formula, case, functional, remark, result
pristine Ru(0001), "reaction Ru(tmm)(CO)3 → C7H5O3Ru* + H* (by C-H scission; Ru(tmm)(CO)3 = tricarbonyl(trimethylenemethane)ruthenium) at a full inhibitor layer of diethyl disulfide (bound by Et2S2 → 2 C2H5S*; 2.5 per nm²), 1.57 nm² of surface per supercell", optB88-vdW//r2SCAN+rVV10, "not checked against measurements; the inhibitors move aside, over an unknown barrier", reaction energy (from the separated reactants to the adsorbed products) 0.06 eV
bare Pt(111), "reaction C4H10O3P* + H2O → BuPO3H2 + OH* at a full inhibitor layer of butylphosphonic acid (bound by BuPO3H2 → PC4H10O3* + ½ H2; 4.8 per nm²), 1.67 nm² cell", rev-vdW-DF2//r2SCAN+rVV10, r2SCAN+rVV10 missed its lab check on layers' densities and losses, reaction energy (from the separated reactants to the adsorbed products) 0.74 eV
a-InGaZnO4 with a surface OH coverage of 6.9 per nm², "reaction HfCp(NMe2)3 → Hf(C5H5)(NMe2)2* + NMe2* (with further changes of bonds; HfCp(NMe2)3 = (cyclopentadienyl)tris(dimethylamido)hafnium), 1.16 nm² of surface per supercell", ωB97M-V//r2SCAN+rVV10, not checked against measurements; one patch of a glass that a learned potential made; other bonds change too; the slab has a lower form, reaction energy (from the separated reactants to the adsorbed products) -1.36 eV
a-Al2O3 with a surface OH coverage of 7.2 per nm², "reaction C8H11O3Si* + H2 → C8H12O3Si + H* at a full inhibitor layer of trimethoxy(phenyl)silane (bound by SiPh(OMe)3 + H* → SiC8H11O2* + CH4O; 1.8 per nm²), 1.11 nm² of surface per supercell", r2SCAN+rVV10, this method missed its lab check on layers' densities and losses; one patch of a glass that a learned potential made; other bonds change too; the slab has a lower form, reaction energy (from the separated reactants to the adsorbed products) 1.25 eV; reaction energy (from the separated reactants to the separated products) 3.05 eV; desorption energy of the gaseous product 1.80 eV
"SiOCH model surface of methylated a-SiO2 (2.8 Si-CH3/nm², 1.4 OH/nm²)", "reaction O-H* + Si(NCO)4 → O-Si(NCO)3* + HNCO, 1.45 nm² of surface per supercell", optB88-vdW//r2SCAN+rVV10, not checked against measurements; one patch of a glass that a learned potential made; the slab may have a lower form, "reaction energy (from the separated reactants to the adsorbed products) -1.41 eV; reaction energy (from the separated reactants to the separated products) -0.85 eV; reaction energy (from the separated reactants to the separated products, with the surface annealed) -0.98 eV; desorption energy of the gaseous product 0.56 eV"
pristine Cu(110), "reaction Ru(tmm)(CO)3 → Ru(tmm)(CO)2* + CO* (Ru(tmm)(CO)3 = tricarbonyl(trimethylenemethane)ruthenium) at a full inhibitor layer of aniline (bound by aniline → C6H6N* + ½ H2; 3.7 per nm²), 1.08 nm² of surface per supercell", r2SCAN+rVV10, not checked against measurements, reaction energy (from the separated reactants to the adsorbed products) -0.03 eV
amorphous MoO3 with 4.1 OH per nm² (a model of molybdenum's native oxide), "reaction RuCp2 → Ru(C5H5)* + C5H5* (RuCp2 = bis(cyclopentadienyl)ruthenium), 1.46 nm² cell", HSE06-D3(BJ)//r2SCAN+rVV10, not checked against measurements; its electronic state is in doubt; one patch of a glass that a learned potential made, reaction energy (from the separated reactants to the adsorbed products) 2.00 eV
"TiN(111) capped by 1 ML O in the next-layer N positions, with one in three O bearing H", "reaction Ru(cymene)(chd) → Ru(cymene)* + chd (with further changes of bonds; Ru(cymene)(chd) = (1,3-cyclohexadiene)(p-cymene)ruthenium), 0.93 nm² of surface per supercell", RPBE//r2SCAN+rVV10, not checked against measurements, "reaction energy (from the separated reactants to the separated products, with the surface annealed) 1.78 eV"